{"formula": "Ti2SiAsTe2", "sg": "P-4m2", "xc": "rVV10", "elastic constant C33 [GPa]": 48.28, "elastic constant C44 [GPa]": 15.72, "Poisson's ratio (Hill average)": 0.246}
{"formula": "Ti3Ir2Zn3", "sg": "#189", "xc": "PBEsol", "elastic constant C33 [GPa]": 260.5, "elastic constant C44 [GPa]": 71.98, "Poisson's ratio (Hill average)": 0.324, "longitudinal speed of sound in a polycrystal [km/s]": 4.906, "transverse speed of sound in a polycrystal [km/s]": 2.506, "elastic Debye temperature [K]": 336.4}
{"formula": "Pd4Bi3", "sg": "#139", "xc": "r²SCAN", "elastic constant C33 [GPa]": 152.2, "elastic constant C44 [GPa]": 19.34, "Poisson's ratio (Hill average)": 0.404, "longitudinal speed of sound in a polycrystal [km/s]": 3.340, "transverse speed of sound in a polycrystal [km/s]": 1.339, "elastic Debye temperature [K]": 166.0}
{"formula": "NbVMn2", "sg": "#123", "xc": "r²SCAN", "elastic constant C33 [GPa]": 474.1, "elastic constant C44 [GPa]": 80.11, "Poisson's ratio (Hill average)": 0.302, "longitudinal speed of sound in a polycrystal [km/s]": 6.897, "transverse speed of sound in a polycrystal [km/s]": 3.676, "elastic Debye temperature [K]": 520.7}
{"formula": "Au8Sb", "sg": "I4/mmm", "xc": "PBEsol", "elastic constant C33 [GPa]": 161.6, "elastic constant C44 [GPa]": 24.52, "Poisson's ratio (Hill average)": 0.454, "longitudinal speed of sound in a polycrystal [km/s]": 3.123, "transverse speed of sound in a polycrystal [km/s]": 0.906, "elastic Debye temperature [K]": 117.7}
{"formula": "Pd2Zn5", "sg": "#127", "xc": "PBEsol", "elastic constant C33 [GPa]": 230.8, "elastic constant C44 [GPa]": 29.38, "Poisson's ratio (Hill average)": 0.357, "longitudinal speed of sound in a polycrystal [km/s]": 4.505, "transverse speed of sound in a polycrystal [km/s]": 2.125, "elastic Debye temperature [K]": 290.9}
{"formula": "TiVInC", "sg": "#186", "xc": "PBEsol", "elastic constant C33 [GPa]": 263.1, "elastic constant C44 [GPa]": 105.0, "Poisson's ratio (Hill average)": 0.227, "longitudinal speed of sound in a polycrystal [km/s]": 6.278, "transverse speed of sound in a polycrystal [km/s]": 3.733, "elastic Debye temperature [K]": 513.1}
{"formula": "Sc6BiO12", "sg": "#148", "xc": "PBEsol", "elastic constant C33 [GPa]": 267.0, "elastic constant C44 [GPa]": 61.99, "Poisson's ratio (Hill average)": 0.331, "longitudinal speed of sound in a polycrystal [km/s]": 6.851, "transverse speed of sound in a polycrystal [km/s]": 3.445, "elastic Debye temperature [K]": 507.5}
{"formula": "CdHgGeSiP4", "sg": "#82", "xc": "r²SCAN", "elastic constant C33 [GPa]": 108.9, "elastic constant C44 [GPa]": 56.35, "energy of mixing from Cd2GeSiP4 and Hg2GeSiP4 in the I-4 structure [meV/atom]": -0.013, "Poisson's ratio (Hill average)": 0.274, "longitudinal speed of sound in a polycrystal [km/s]": 5.148, "transverse speed of sound in a polycrystal [km/s]": 2.872}
{"formula": "TaTi2Mo5", "sg": "#131", "xc": "PBEsol", "elastic constant C33 [GPa]": 348.8, "elastic constant C44 [GPa]": 45.80, "highest zone-centre vibration of the computed cell [cm⁻¹]": 292.1, "Poisson's ratio (Hill average)": 0.377, "longitudinal speed of sound in a polycrystal [km/s]": 5.496, "transverse speed of sound in a polycrystal [km/s]": 2.443}
{"formula": "BaMgPt2Al", "sg": "#119", "xc": "PBEsol", "elastic constant C33 [GPa]": 123.8, "elastic constant C44 [GPa]": 31.40, "Poisson's ratio (Hill average)": 0.355, "longitudinal speed of sound in a polycrystal [km/s]": 3.622, "transverse speed of sound in a polycrystal [km/s]": 1.717, "elastic Debye temperature [K]": 207.8}
{"formula": "Sr2AgGa", "sg": "#123", "xc": "PBEsol", "elastic constant C33 [GPa]": 47.60, "elastic constant C44 [GPa]": 23.17, "Poisson's ratio (Hill average)": 0.255, "longitudinal speed of sound in a polycrystal [km/s]": 3.380, "transverse speed of sound in a polycrystal [km/s]": 1.937, "elastic Debye temperature [K]": 210.2}
{"formula": "SnP2O6F2", "sg": "#147", "xc": "LDA", "elastic constant C33 [GPa]": 60.92, "elastic constant C44 [GPa]": 23.14, "Poisson's ratio (Hill average)": 0.233}
{"formula": "Mg2Rh5AlB2", "sg": "P4/mbm", "xc": "HSE06", "elastic constant C33 [GPa]": 440.6, "elastic constant C44 [GPa]": 95.10, "Poisson's ratio (Hill average)": 0.271}
{"formula": "PtAu4Ag4", "sg": "#139", "xc": "PBEsol", "elastic constant C33 [GPa]": 186.2, "elastic constant C44 [GPa]": 49.04, "Poisson's ratio (Hill average)": 0.396, "longitudinal speed of sound in a polycrystal [km/s]": 3.612, "transverse speed of sound in a polycrystal [km/s]": 1.499, "elastic Debye temperature [K]": 198.1}
{"formula": "Hf6AlAs2", "sg": "P-62m", "xc": "PBEsol", "elastic constant C33 [GPa]": 190.6, "elastic constant C44 [GPa]": 85.39, "Poisson's ratio (Hill average)": 0.274, "longitudinal speed of sound in a polycrystal [km/s]": 4.409, "transverse speed of sound in a polycrystal [km/s]": 2.462, "elastic Debye temperature [K]": 305.6}
{"formula": "Sc2C3N6", "sg": "R32", "xc": "PBEsol", "elastic constant C33 [GPa]": 344.9, "elastic constant C44 [GPa]": 30.59, "highest zone-centre vibration of the computed cell [cm⁻¹]": 2086, "Poisson's ratio (Hill average)": 0.346, "longitudinal speed of sound in a polycrystal [km/s]": 7.695, "transverse speed of sound in a polycrystal [km/s]": 3.734}
{"formula": "CaHf4Zn5", "sg": "#123", "xc": "PBEsol", "elastic constant C33 [GPa]": 138.7, "elastic constant C44 [GPa]": 66.72, "Poisson's ratio (Hill average)": 0.296, "longitudinal speed of sound in a polycrystal [km/s]": 4.038, "transverse speed of sound in a polycrystal [km/s]": 2.172, "elastic Debye temperature [K]": 274.2}
{"formula": "Ta5Nb2", "sg": "#139", "xc": "PBEsol", "elastic constant C33 [GPa]": 283.1, "elastic constant C44 [GPa]": 48.39, "Poisson's ratio (Hill average)": 0.373, "longitudinal speed of sound in a polycrystal [km/s]": 4.331, "transverse speed of sound in a polycrystal [km/s]": 1.949, "elastic Debye temperature [K]": 251.6}
{"formula": "Ba2ZnIn", "sg": "I4/mmm", "xc": "r²SCAN", "elastic constant C33 [GPa]": 37.66, "elastic constant C44 [GPa]": 19.30, "Poisson's ratio (Hill average)": 0.241, "longitudinal speed of sound in a polycrystal [km/s]": 2.911, "transverse speed of sound in a polycrystal [km/s]": 1.701, "elastic Debye temperature [K]": 169.0}
{"formula": "IrGaO4", "sg": "#109", "xc": "PBEsol", "elastic constant C33 [GPa]": 457.0, "elastic constant C44 [GPa]": 108.3, "Poisson's ratio (Hill average)": 0.319}
{"formula": "Cd5S4Se", "sg": "#166", "xc": "PBEsol", "elastic constant C33 [GPa]": 124.8, "elastic constant C44 [GPa]": 40.17, "Poisson's ratio (Hill average)": 0.306, "longitudinal speed of sound in a polycrystal [km/s]": 4.523, "transverse speed of sound in a polycrystal [km/s]": 2.389, "elastic Debye temperature [K]": 292.2}
{"formula": "PtNi3Al4", "sg": "#139", "xc": "PBEsol", "elastic constant C33 [GPa]": 217.6, "elastic constant C44 [GPa]": 116.0, "Poisson's ratio (Hill average)": 0.340, "longitudinal speed of sound in a polycrystal [km/s]": 5.761, "transverse speed of sound in a polycrystal [km/s]": 2.839, "elastic Debye temperature [K]": 409.7}
{"formula": "Sc3Rh2In3", "sg": "#189", "xc": "PBEsol", "elastic constant C33 [GPa]": 129.1, "elastic constant C44 [GPa]": 51.75, "Poisson's ratio (Hill average)": 0.311, "longitudinal speed of sound in a polycrystal [km/s]": 4.675, "transverse speed of sound in a polycrystal [km/s]": 2.446, "elastic Debye temperature [K]": 304.2}
{"formula": "MgPb3S4", "sg": "#166", "xc": "PBEsol", "elastic constant C33 [GPa]": 99.35, "elastic constant C44 [GPa]": 46.34, "Poisson's ratio (Hill average)": 0.286, "longitudinal speed of sound in a polycrystal [km/s]": 3.951, "transverse speed of sound in a polycrystal [km/s]": 2.165, "elastic Debye temperature [K]": 250.4}
{"formula": "VRh8", "sg": "I4/mmm", "xc": "PBEsol", "elastic constant C33 [GPa]": 441.5, "elastic constant C44 [GPa]": 209.8, "Poisson's ratio (Hill average)": 0.258, "longitudinal speed of sound in a polycrystal [km/s]": 6.518, "transverse speed of sound in a polycrystal [km/s]": 3.721, "elastic Debye temperature [K]": 518.5}
{"formula": "Mg3LaAl8", "sg": "#156", "xc": "HSE06", "elastic constant C33 [GPa]": 122.8, "elastic constant C44 [GPa]": 34.43, "Poisson's ratio (Hill average)": 0.280}
{"formula": "Pd4Pt4In", "sg": "#139", "xc": "PBEsol", "elastic constant C33 [GPa]": 279.8, "elastic constant C44 [GPa]": 99.48, "highest zone-centre vibration of the computed cell [cm⁻¹]": 199.0, "energy of mixing from Pt8In and Pd8In in the I4/mmm structure [meV/atom]": -31.41, "Poisson's ratio (Hill average)": 0.363, "longitudinal speed of sound in a polycrystal [km/s]": 4.434}
{"formula": "La8Sb5S3", "sg": "#166", "xc": "PBEsol", "elastic constant C33 [GPa]": 92.39, "elastic constant C44 [GPa]": 56.19, "Poisson's ratio (Hill average)": 0.271, "longitudinal speed of sound in a polycrystal [km/s]": 4.264, "transverse speed of sound in a polycrystal [km/s]": 2.391, "elastic Debye temperature [K]": 254.6}
{"formula": "Hf2SiAsTe2", "sg": "#115", "xc": "rVV10", "elastic constant C33 [GPa]": 47.16, "elastic constant C44 [GPa]": 18.63, "Poisson's ratio (Hill average)": 0.229}
{"formula": "θ-TaN", "sg": "#187", "xc": "LDA", "elastic constant C33 [GPa]": 914.2, "elastic constant C44 [GPa]": 272.2, "Poisson's ratio (Hill average)": 0.218, "longitudinal speed of sound in a polycrystal [km/s]": 6.939, "transverse speed of sound in a polycrystal [km/s]": 4.166, "elastic Debye temperature [K]": 628.6}
{"formula": "Mg3TiNi4", "sg": "#123", "xc": "PBEsol", "elastic constant C33 [GPa]": 125.3, "elastic constant C44 [GPa]": 69.59, "Poisson's ratio (Hill average)": 0.306, "longitudinal speed of sound in a polycrystal [km/s]": 5.574, "transverse speed of sound in a polycrystal [km/s]": 2.946, "elastic Debye temperature [K]": 410.2}